DFT results

Calculations on the dissociation of adsorbed Al(CH3) into adsorbed Al and CH3 on the Mo(110) surface with r²SCAN+rVV10//rev-vdW-DF2 (remark: this method puts whole depositions too far uphill) yield an energy change of the surface reaction, each species adsorbed on its own of -0.14 eV.
With r²SCAN+rVV10, we obtain for the reaction O-Hf(NEtMe)3* → O-Hf(NEtMe)(NMeCHMe)* + HNEtMe (hydrogen transfer between ligands; following O-H* + Hf(NEtMe)4 → O-Hf(NEtMe)3* + HNEtMe; the grafted Hf is bonded to one O and one OH of the surface) on α-cristobalite SiO2(101) with 4.9 single silanols per nm² (1.63 nm² cell) (remark: not checked against measurements; other bonds change too) a ΔE_rxn (separated products) of 1.92 eV, a reaction energy with products still adsorbed of 0.63 eV and a product desorption energy of 1.29 eV.
Calculations on the reaction [CH3][N]1[Si]2[N]([CH3])[C]12[CH3]* → cyclo[C(CH3)(NCH3)N(CH3)Si]* on Ru(10-11) with rev-vdW-DF2 (remark: not checked against measurements; a bond is so stretched that an adsorbate may be little more than its pieces; a pose with a barely broken bond is lower) yield an energy change of the surface reaction, each species adsorbed on its own of -0.27 eV.
With r²SCAN+rVV10//rev-vdW-DF2, we obtain for Ta(CH3O)3(NH3)* → Ta(CH3O)2(NH3)* + CH3O* on the N-terminated ε-TaN(10-11) surface (remark: this method puts whole depositions too far uphill) an energy change of the surface reaction, each species adsorbed on its own of -0.61 eV.
With r²SCAN+rVV10//rev-vdW-DF2, we obtain for dissociation of surface-bound cyclo[CH2CH2CH2CH2CH2] into cyclo[CH2CH2CH2CH2CH]* and H* on NiSi2(111) terminated by Si (remark: not checked against measurements) an energy change of the surface reaction, each species adsorbed on its own of -0.66 eV.
With optB88-vdW//rev-vdW-DF2, we obtain for cyclo[CH(O)CHCHCHCHCH]_ad + O_ad → cyclo[CCHCH(O)CHCHCH]_ad + OH_ad on the (111) surface of Ir (remark: not checked against measurements) an energy change of the surface reaction, each species adsorbed on its own of 0.85 eV.
With RPBE//rev-vdW-DF2, we obtain for the loss of one F atom from adsorbed PFO to the Rh(111) surface, leaving PO* and F* (remark: not checked against measurements) an energy change of the surface reaction, each species adsorbed on its own of 0.37 eV.
Calculations on the reaction SiMe2(NMe2)2 → C6H17N2Si* + H* (by C-H scission, with the H going to the surface's N; SiMe2(NMe2)2 = bis(dimethylamino)dimethylsilane) on bare TiN(100) (1.16 nm² cell) with r²SCAN+rVV10 (remark: not checked against measurements) yield an energy of the adsorbed products relative to the separated reactants of -0.26 eV.
With optB88-vdW//r²SCAN+rVV10, we obtain for the reaction [C4H7O]* + Mo(NtBu)2(NMe2)2 → NMe2* + [C4H7O]Mo(NtBu)2(NMe2)* (Mo(NtBu)2(NMe2)2 = bis(tert-butylimido)bis(dimethylamido)molybdenum) at a full inhibitor layer of butanal (bound by butanal → C4H7O* + ½ H2; 4.0 per nm²), less one molecule per cell, on bare W(110) (1.48 nm² cell) (remark: not checked against measurements) an energy of the adsorbed products relative to the separated reactants of -0.44 eV.